First-principles data

monoclinic La<sub>8</sub>AgCu<sub>2</sub> (C2/m), (110)-oriented surface, thickness t = 9.9 Å; N12 (remark: doubtful: it includes the strain energy of another functional's geometry); surface energy: 0.99 J/m2
monoclinic zirconium disulfide (ZrS<sub>2</sub>) (P2<sub>1</sub>/m), (100)-oriented surface, thickness t = 14.4 Å; GGA-PBEsol; surface energy: 0.27 J/m2
orthorhombic Ti<sub>5</sub>Te (Cmmm), (100)-oriented surface, thickness t = 8.1 Å; WC (remark: doubtful: it includes the strain energy of another functional's geometry); surface energy: 1.56 J/m2
monoclinic wolframite-type copper tungstate, (001)-oriented surface, thickness t = 7.5 Å; HSE06 hybrid DFT (remark: not the ground state); surface energy: 0.80 J/m2
Li2CeN2 (P-3m1), (10-11) surface, 8.0 Å film; HSE06 hybrid DFT; surface energy: 0.73 J/m2
rhombohedral Hf<sub>3</sub>N (R-3c), (11-20)-oriented surface, thickness t = 11.0 Å; PET-OMAD-S (machine-learned potential); surface energy: 2.37 J/m2
monoclinic CoNi<sub>4</sub>Cu<sub>5</sub> (C2/m), (100)-oriented surface, thickness t = 6.2 Å; WC (remark: doubtful: it includes the strain energy of another functional's geometry); surface energy: 2.64 J/m2
cubic Ba<sub>2</sub>ZnIn (Fm-3m), (110)-oriented surface, thickness t = 14.5 Å; r2SCAN meta-GGA; surface energy: 0.47 J/m2
tetragonal Hf<sub>2</sub>TaIr (P4/mmm), (110)-oriented surface, thickness t = 6.9 Å; HSEsol (remark: doubtful: it includes the strain energy of another functional's geometry); surface energy: 2.29 J/m2
orthorhombic Ta<sub>6</sub>Cr<sub>5</sub>Mn (Immm), (001)-oriented surface, thickness t = 6.5 Å; HISS (remark: doubtful: it includes the strain energy of another functional's geometry); surface energy: 1.54 J/m2
monoclinic SrZn<sub>2</sub>Sn<sub>2</sub> (P2<sub>1</sub>/m), (010)-oriented surface, thickness t = 9.0 Å; DFT-LDA (remark: doubtful: it includes the strain energy of another functional's geometry); surface energy: 0.76 J/m2
tetragonal V<sub>7</sub>Cr (I4/mmm), (100)-oriented surface, thickness t = 6.2 Å; HSE06 hybrid DFT (remark: doubtful: it includes the strain energy of another functional's geometry); surface energy: 2.82 J/m2
orthorhombic Cr<sub>4</sub>N (Fdd2), (010)-oriented surface, thickness t = 9.2 Å; DFT-LDA (remark: doubtful: it includes the strain energy of another functional's geometry); surface energy: 3.23 J/m2
monoclinic RbAuSeS<sub>2</sub> (C2/c), (010)-oriented surface, thickness t = 12.4 Å; r2SCAN+D4; surface energy: 0.16 J/m2
orthorhombic Au<sub>3</sub>CuGa<sub>2</sub> (Pmmn), (010)-oriented surface, thickness t = 10.7 Å; PET-MAD-S 1.6 (machine-learned potential); surface energy: 0.85 J/m2
tetragonal La<sub>2</sub>AgSn<sub>2</sub> (P4/mbm), (100)-oriented surface, thickness t = 7.6 Å; rMS-RPBEl (remark: doubtful: it includes the strain energy of another functional's geometry); surface energy: 0.85 J/m2
orthorhombic tungsten diphosphide, (100)-oriented surface, thickness t = 4.7 Å; HISS (remark: doubtful: it includes the strain energy of another functional's geometry); surface energy: 2.88 J/m2
orthorhombic V<sub>3</sub>Mo (Immm), (010)-oriented surface, thickness t = 12.8 Å; r2SCAN meta-GGA; surface energy: 2.78 J/m2
trigonal Sr<sub>2</sub>NiCu<sub>3</sub>Si<sub>2</sub> (P3m1), (11-20)-oriented surface, thickness t = 10.2 Å; WC (remark: doubtful: it includes the strain energy of another functional's geometry); surface energy: 1.39 J/m2
hexagonal Nb<sub>2</sub>CN (P-6m2), (11-20)-oriented surface, thickness t = 7.5 Å; HSE06 hybrid DFT (remark: doubtful: it includes the strain energy of another functional's geometry); surface energy: 3.15 J/m2
tetragonal NaMg<sub>2</sub>AlS<sub>4</sub> (I-42m), (100)-oriented surface, thickness t = 12.0 Å; OFR2 (remark: doubtful: it includes the strain energy of another functional's geometry); surface energy: 0.80 J/m2
orthorhombic RuWO<sub>5</sub> (Pmma), (110)-oriented surface, thickness t = 4.0 Å; DFT-LDA (remark: doubtful: it includes the strain energy of another functional's geometry); surface energy: 1.72 J/m2
cubic NaReF<sub>6</sub> (Fm-3m), (001)-oriented surface, thickness t = 12.6 Å; r2SCAN meta-GGA; surface energy: 0.08 J/m2
tetragonal CrCo<sub>4</sub> (I4/m), (001)-oriented surface, thickness t = 6.9 Å; GGA-PBEsol (remark: doubtful); surface energy: 3.14 J/m2
cubic TiRuFeAl (F-43m), (110)-oriented surface, thickness t = 8.4 Å; r2SCAN meta-GGA (remark: doubtful); surface energy: 2.26 J/m2
orthorhombic Sr<sub>2</sub>Ga<sub>3</sub> (Cmcm), (001)-oriented surface, thickness t = 6.5 Å; r2SCAN meta-GGA; surface energy: 0.86 J/m2
tetragonal Pt<sub>5</sub>Pd (P4/mmm), (110)-oriented surface, thickness t = 5.9 Å; r2SCAN meta-GGA; surface energy: 2.01 J/m2
hexagonal LiAuC<sub>2</sub> (P-6m2), (11-20)-oriented surface, thickness t = 13.1 Å; DFT-LDA (remark: doubtful: it includes the strain energy of another functional's geometry); surface energy: 0.43 J/m2
BeAs2 (P21/c), (100) surface, 8.4 Å film; HSE06 hybrid DFT; surface energy: 0.56 J/m2
orthorhombic YTaN<sub>2</sub>O (Pnma), (100)-oriented surface, thickness t = 8.5 Å; r2SCAN meta-GGA; surface energy: 1.78 J/m2
rhombohedral ScMoO<sub>2</sub> (R-3m), (10-10)-oriented surface, thickness t = 3.5 Å; HSE06 hybrid DFT (remark: doubtful: it includes the strain energy of another functional's geometry); surface energy: 1.40 J/m2
PbSn2Se2Te (P3m1), (11-20) surface, 8.6 Å film; GGA-PBEsol; surface energy: 0.32 J/m2